We ran ωB97M-V//r²SCAN+rVV10 on the etch step *Hf + *OH + HCl(g) → *Hf-Cl + H2O(g) (HCl turning OH into H2O; once the site has reacted with 1 HCl) on bare amorphous HfO2 (1.19 nm² cell) (remark: not checked against measurements; a barrierless path may exist; a higher saddle may lie on the way; one patch of a glass that a learned potential made) and found that its overall barrier height with desorption, max(Ej − Ei) for state j after state i is 0.66 eV.

When B diffusion into the stepped Ru(101̄5) surface (1.0 B atoms/nm², from its most stable site on the surface to that up to 2.15 Å deep) is calculated with rev-vdW-DF2 (remark: not checked against measurements; the highest saddle may be that of a move along the surface; the saddle leads to a state with a displaced host atom), the overall energy barrier without zero-point correction is 1.80 eV, the barrier zero-point correction ΔZPE is -0.02 eV and the kinetic prefactor (300 °C) is 8.8e+12 s⁻¹.

When the reaction O-H* + O-Zn(OH)* → (O)2Zn* + H2O (condensation; following O-H* + ZnMe2 → O-ZnMe* + CH4 and then O-ZnMe* + H2O → O-Zn(OH)* + CH4; the grafted Zn is bonded to one O and two OH of the surface) on α-Al₂O₃(0001) hydroxylated to 15.3 bridging OH/nm² (1.37 nm² cell) is calculated with HSE06-D3(BJ)//r²SCAN+rVV10 (remark: not checked against measurements; the path ends above the lowest product, and the step's own rise may be far lower), the overall kinetic barrier (largest E_later − E_earlier over all pairs of states, counting desorption) is 2.29 eV.

We ran rev-vdW-DF2//r²SCAN+rVV10 on the etch step *Zn + *OH + HF(g) + NH3(g) → *Zn-F + H2O(g) + NH3(g) (HF turning OH into H2O, with NH3 as the proton's relay, with its F going to Zn) on OH-covered amorphous InGaZnO₄ (6.9 nm⁻²) (1.16 nm² cell) (remark: not checked against measurements; a better way to the gas may need less; a higher saddle may lie on the way; one patch of a glass that a learned potential made; the saddle covers only a later part of the step; the surface is metastable, as it has a lower form) and found that its overall barrier height with desorption, max(Ej − Ei) for state j after state i is 1.94 eV.

We ran RPBE on rescaled rev-vdW-DF2 geometries on out-diffusion of carbon at the (100) face of tungsten (1.2 C atoms/nm², from its most stable site up to 2.15 Å deep to that on the surface) (remark: the same calculation in rev-vdW-DF2 missed its lab check) and found that its overall energy barrier without zero-point correction is 0.63 eV.

We ran rev-vdW-DF2//r²SCAN+rVV10 on the etch step (*Si)3CH + F(g) → (*Si)3C• + HF(g) (F• taking H) on H-terminated 4H-SiC(0001̄), one H per top C atom (0.98 nm² cell) (remark: r2SCAN+rVV10 missed its lab check on barriers; no saddle was found; on the hexagonally stacked one of this polytype's two terraces; semilocal DFT tends to lower or remove radicals' barriers; the barrier from the intact adsorbed state is unknown) and found that its overall barrier height with desorption, max(Ej − Ei) for state j after state i is 0.47 eV.

We ran HSE06-D3(BJ)//r²SCAN+rVV10 on the ligand transfer F* + HCOOH → HCOO* + HF, which hands HCOO to a top Hf atom (originally bonded to 6 F) on HfF₄(100) facet (1.52 nm² cell) (remark: r2SCAN+rVV10 missed its lab check on barriers; the product has a lower form) and found that its overall barrier height with desorption, max(Ej − Ei) for state j after state i is 1.68 eV.

We ran RPBE on rescaled rev-vdW-DF2 geometries on near-surface diffusion of atomic B into the Nb(110) slab (1.6 B atoms/nm², from its most stable site up to 2.15 Å deep to that 2.15 to 4.3 Å deep) (remark: not checked against measurements) and found that its overall energy barrier without zero-point correction is 1.35 eV.

When the ligand transfer F* + AlCl(CH3)2 → CH3* + AlFCl(CH3), which hands CH3 to a top Sc atom (originally bonded to 6 F) on ScF3(100) at its sixfold site (1.62 nm² cell) is calculated with rev-vdW-DF2//r²SCAN+rVV10 (remark: r2SCAN+rVV10 missed its lab check on barriers; a higher saddle may lie on the way; a more strongly bound state lies off this path), the overall barrier height with desorption, max(Ej − Ei) for state j after state i is 2.62 eV.

We ran RPBE on rescaled rev-vdW-DF2 geometries on near-surface diffusion of O away from the bulk in Si/Ti-terminated Ti₅Si₃(0001) (2.1 O atoms/nm², from its most stable site up to 2.15 Å deep to that on the surface) (remark: not checked against measurements) and found that its overall energy barrier without zero-point correction is 1.21 eV.

We ran RPBE//r²SCAN+rVV10 on the ligand transfer F* + BBr3 → Br* + BFBr2, which hands Br to a top Li atom (originally bonded to 5 F) on LiF(100) facet (1.18 nm² cell) (remark: r2SCAN+rVV10 missed its lab check on barriers; a lower path may exist; a more strongly bound state lies off this path; the saddle may be that of another motion) and found that its overall barrier height with desorption, max(Ej − Ei) for state j after state i is 0.52 eV.

We ran r²SCAN+rVV10 on the ligand transfer F* + AlCl2(CH3) → Cl* + AlFCl(CH3), which hands Cl to a top Sn atom (originally bonded to 5 O and 1 F) on fluorinated (110) surface of rutile SnO₂ bearing 9.3 F atoms per nm² (1.29 nm² cell) (remark: this method missed its lab check on barriers; a lower path may exist; sensitive to the slab's thickness; the product has a lower form) and found that its overall barrier height with desorption, max(Ej − Ei) for state j after state i is 3.07 eV.

We ran RPBE on rescaled rev-vdW-DF2 geometries on near-surface outward diffusion of atomic P in the Si-terminated IrSi(011) slab (axes b < a < c, 1.3 P atoms/nm², from its most stable site up to 2.15 Å deep to that on the surface) (remark: not checked against measurements; a host atom moved far off its site; metastable, as a structure with a displaced host atom lies over 1 eV lower; a lower route may have been missed; the saddle leads to a state with a displaced host atom) and found that its overall energy barrier without zero-point correction is 0.15 eV.

We ran rev-vdW-DF2//r²SCAN+rVV10 on the ligand transfer F* + SiCl3(CH3) → Cl* + SiFCl2(CH3), which hands Cl to a top In atom (originally bonded to 6 F) on InF₃(011̄2) facet (1.17 nm² cell) (remark: r2SCAN+rVV10 missed its lab check on barriers; a more strongly bound state lies off this path) and found that its overall barrier height with desorption, max(Ej − Ei) for state j after state i is 0.31 eV.

We ran r²SCAN+rVV10 on rescaled rev-vdW-DF2 geometries on outward diffusion of H at the Si-terminated hexagonal MoSi2(10-11) surface (1.4 H atoms/nm², from its most stable site up to 2.15 Å deep to that on the surface) (remark: not checked against measurements) and found that its overall energy barrier without zero-point correction is 0.01 eV.

We ran HSE06-D3(BJ)//r²SCAN+rVV10 on the ligand transfer F* + Al(C2H5)3 → C2H5* + AlF(C2H5)2, which hands C2H5 to a top Ga atom (originally bonded to 3 F and 2 O) on β-Ga₂O₃(010) slab with a fluorinated surface holding 11.6 F per nm² (1.37 nm² cell) (remark: r2SCAN+rVV10 missed its lab check on barriers; a more strongly bound state lies off this path; the saddle may be that of another motion; the surface is metastable, as it has a lower form) and found that its overall barrier height with desorption, max(Ej − Ei) for state j after state i is 1.70 eV.